DFT results

[DFT-PBEsol] rutile titanium(IV) oxide [P4_2/mnm, No. 136], F-for-O substitution (F_O), -1.2% biaxial strain in the (001) plane, 1/16 doping: substitution energy = -0.35 eV
[PET-OMat-S+D3(BJ) (machine-learned potential)] corundum-type diindium trioxide [R-3c, No. 167], Zn-for-In substitution (Zn_In), on 1 of 12 sublattice sites: substitution energy = 2.15 eV
[PBE+D3(BJ)] γ-InSe [R3m], Sn substituting for In (site 1 of 2), 1 in 14 (remark: doubtful): substitution energy = 0.89 eV
[r2SCAN+SOC] tetragonal Th3Al2 [P4/mbm, No. 127], Y-for-Th substitution (Y_Th) (14-fold site), on 1 of 18 sublattice sites (remark: doubtful: it includes the strain energy of another functional's geometry): substitution energy = -0.41 eV
[DFT-PBEsol] boron nitride, Ge-for-N substitution (Ge_N) in a sheet, on 1 of 16 sublattice sites: substitution energy = 8.12 eV
[PET-OMat-S (machine-learned potential)] orthorhombic Ga6AsSb5 [Pmm2, No. 25], Zn-for-Ga substitution (Zn_Ga) (site 1 of 4), on 1 of 12 sublattice sites: substitution energy = 0.28 eV
[DFT-PBE] trigonal ordered Ge0.2Si0.8C [P3m1, No. 156], Al-for-Si substitution (Al_Si) (site 2 of 4), on 1 of 16 sublattice sites: substitution energy = 1.46 eV
[PET-OMat-S (machine-learned potential)] W2Se3Te [P-3m1], I substituting for Se (site 1 of 3), 1 in 18 (remark: doubtful: it includes the strain energy of another functional's geometry): substitution energy = 1.55 eV
[DFT-PBE] alpha-Si3N4 [P31c], C substituting for N (site 4 of 4), 1 in 16 (remark: doubtful: it includes the strain energy of another functional's geometry): substitution energy = 3.55 eV
[DFT-PBEsol] Hf2ZrTa3N6 [P3m1], P substituting for N (site 6 of 6), 1 in 24: substitution energy = 3.72 eV
[r2SCAN+D3(BJ)] rhombohedral YInScAlO6 [R3, No. 146], Sn-for-Al substitution (Sn_Al), on 1 of 4 sublattice sites (remark: doubtful: it includes the strain energy of another functional's geometry): substitution energy = 5.80 eV
[MACE-MPA-0 (machine-learned potential)] pyrite-type nickel disulphide, Sn-for-Ni substitution (Sn_Ni), on 1 of 8 sublattice sites: substitution energy = 1.31 eV